Task: estimate the r²SCAN+rVV10 result for the reaction AsH2C(CH3)3(g) → AsHC(CH3)3* + H* (dissociative adsorption; AsHC(CH3)3 goes to the Ga atom and H to the As atom) at a threefold atom at the trench's edge and the dimer atom that it bears (bare Ga and bare As) on clean GaAs(001)-β2(2×4) (2.55 nm² cell).
Answer: transition-state interatomic distance of the As–Ga bond made in the reaction 2.47 Å, transition-state interatomic distance of the H–As bond made in the reaction 1.83 Å, R(As-H) in the transition-state geometry, bond broken 1.81 Å and minimum possible magnitude of the imaginary frequency at the saddle point 702 cm⁻¹